We ran binary-encounter-Bethe (BEB) theory on G0W0 levels//ωB97X-D3(BJ) on gaseous GeHMe (name: hydrido(methyl)germanium) (remark: not checked against measurements) and found that its total electron ionization cross section at 70 eV is 7.84 Å², its total electron ionization cross section at 100 eV is 7.26 Å², its total electron ionization cross section at 200 eV is 5.36 Å², its total electron ionization cross section at 500 eV is 2.98 Å² and its total electron ionization cross section at 1000 eV is 1.77 Å².
When gaseous Pb(OH)3 (name: trihydroxolead) is calculated with binary-encounter-Bethe (BEB) theory on G0W0 levels//ωB97X-D3(BJ) (remark: not checked against measurements; too low, as an outer core shell is left out), the total electron ionization cross section at 70 eV is 10.1 Å², the total electron ionization cross section at 100 eV is 10.1 Å², the total electron ionization cross section at 200 eV is 8.33 Å², the total electron ionization cross section at 500 eV is 5.05 Å² and the total electron ionization cross section at 1000 eV is 3.10 Å².
When gaseous PtHMe(cod) (name: (1,5-cyclooctadiene)hydrido(methyl)platinum) is calculated with binary-encounter-Bethe (BEB) theory on G0W0 levels//ωB97X-D3(BJ) (remark: not checked against measurements), the total electron ionization cross section at 70 eV is 33.4 Å², the total electron ionization cross section at 100 eV is 32.2 Å², the total electron ionization cross section at 200 eV is 25.3 Å², the total electron ionization cross section at 500 eV is 14.7 Å² and the total electron ionization cross section at 1000 eV is 8.91 Å².
When gaseous AlBrI (name: bromoiodoaluminium) is calculated with binary-encounter-Bethe (BEB) theory on G0W0 levels//ωB97X-D3(BJ) (remark: not checked against measurements), the total electron ionization cross section at 70 eV is 12.9 Å², the total electron ionization cross section at 100 eV is 11.7 Å², the total electron ionization cross section at 200 eV is 8.43 Å², the total electron ionization cross section at 500 eV is 4.57 Å² and the total electron ionization cross section at 1000 eV is 2.68 Å².
When gaseous SeH(iPr) (name: hydrido(isopropyl)selenium) is calculated with binary-encounter-Bethe (BEB) theory on G0W0 levels//ωB97X-D3(BJ) (remark: not checked against measurements), the total electron ionization cross section at 70 eV is 13.8 Å², the total electron ionization cross section at 100 eV is 13.1 Å², the total electron ionization cross section at 200 eV is 9.99 Å², the total electron ionization cross section at 500 eV is 5.69 Å² and the total electron ionization cross section at 1000 eV is 3.41 Å².
When gaseous ReBr3 (name: rhenium tribromide) is calculated with binary-encounter-Bethe (BEB) theory on G0W0 levels//ωB97X-D3(BJ) (remark: not checked against measurements), the total electron ionization cross section at 70 eV is 18.4 Å², the total electron ionization cross section at 100 eV is 17.3 Å², the total electron ionization cross section at 200 eV is 13.1 Å², the total electron ionization cross section at 500 eV is 7.38 Å² and the total electron ionization cross section at 1000 eV is 4.41 Å².
When gaseous SeMe(OtBu) (name: (tert-butoxo)(methyl)selenium) is calculated with binary-encounter-Bethe (BEB) theory on Hartree-Fock orbitals with an ωB97M-V threshold (remark: not checked against measurements), the total electron ionization cross section at 70 eV is 18.7 Å², the total electron ionization cross section at 100 eV is 18.2 Å², the total electron ionization cross section at 200 eV is 14.4 Å², the total electron ionization cross section at 500 eV is 8.45 Å² and the total electron ionization cross section at 1000 eV is 5.11 Å².
When gaseous C2H3 (name: vinyl radical) is calculated with binary-encounter-Bethe (BEB) theory on G0W0 levels//ωB97X-D3(BJ) (remark: not checked against measurements), the total electron ionization cross section at 70 eV is 5.19 Å², the total electron ionization cross section at 100 eV is 5.02 Å², the total electron ionization cross section at 200 eV is 3.93 Å², the total electron ionization cross section at 500 eV is 2.28 Å² and the total electron ionization cross section at 1000 eV is 1.38 Å².